Simulation summary

crystal  symmetry  system  theory  remark  result
chalcopyrite CuBS₂  -  under biaxial strain of -1.2% in the (001) plane  PBEsol  -  harmonic mean of the directional hole effective masses 0.576 m_0; E_strained − E_unstrained 2.472 meV atom⁻¹; average in-plane normal stress (+ tensile, − compressive) -2.338 GPa
TaNa₃O₈  I4̄2m, #121  -  MACE-MPA-0 (machine-learned potential)  doubtful: it relaxed to a cell whose proportions differ from the given one's by over 8%  mean atomic volume 13.4 A^3/atom
Sr₂KAsI₂  P6̄m2, #187  -  PET-OMAD-S (machine-learned potential)  -  polycrystalline shear modulus in the Voigt-Reuss-Hill approximation 12.32 GPa; Young's modulus E in the Hill approximation 31.14 GPa; elastic modulus C11 36.82 GPa; elastic modulus C12 19.00 GPa; elastic modulus C13 10.52 GPa; elastic modulus C33 43.97 GPa
Cd₃SnSe₂Te₂  P4mm, #99  under biaxial strain of +2% in the (001) plane  rev-vdW-DF2  -  strain along the (001) plane normal -1.072 %
ZnCu₂Ni  P4/mmm, #123  +3% strain along [001], no Poisson relaxation  PET-OMAD-S (machine-learned potential)  -  lowest ω_opt(Γ) (< 0 if imaginary) 153.3 cm-1
Hg2Sn2S3Te  Pmmm  -  PET-OMat-S (machine-learned potential)  -  mean atomic volume 25.3 A^3/atom
MoW₃S₈  Imm2, #44  biaxially strained by +2% in the (010) plane, cell otherwise fixed  PET-OMat-S+D3(BJ) (machine-learned potential)  -  E_strained − E_unstrained 11.92 meV atom⁻¹; average in-plane normal stress (+ tensile, − compressive) 5.199 GPa
Zn₃CdO₄  Pm, #6  -  CHGNet 0.3.0 (machine-learned potential)  -  mean atomic volume 13.5 A^3/atom
ZrSiC₂  P6₃mc, #186  -  HSE06  -  calculated E_g^dir 1.569 eV
ZnCoO₂  P3m1, #156  -  TPSS  not the ground state  net magnetization 0.75 Bohr magnetons per atom
SnZnN₂  P6̄m2, #187  -  PET-OMat-S (machine-learned potential)  doubtful: it includes the strain energy of another functional's geometry  ΔH_f 0.72 eV/atom
CrO₃  Ama2, #40  biaxially strained by -3.6% in the (001) plane, cell otherwise fixed  vdW-DF2  doubtful: the k-points may have missed a band edge, or a crossing of bands  m_e* 4.55 m_0
Al₃PAsSb  P3m1, #156  -  PBEsol+D3  -  transverse acoustic velocity v_T in polycrystalline form 3.205 km/s; Debye temperature derived from elastic moduli 368.2 K
Ba2YCu3O8  P4/mmm  -0.75% biaxial strain in the (100) plane  AM05  -  D(E) averaged from about 0.4 eV below to about 0.4 eV above E_F 0.559 states/eV per atom
AlCuAg  I4mm, #107  at 16 GPa  PBE+rVV10L  -  mean atomic volume 13.1 A^3/atom
Al₄As₃Sb  R3m, #160  at 8 GPa  SevenNet-0 (machine-learned potential)  -  lowest ω_opt(Γ) (< 0 if imaginary) 42.32 cm-1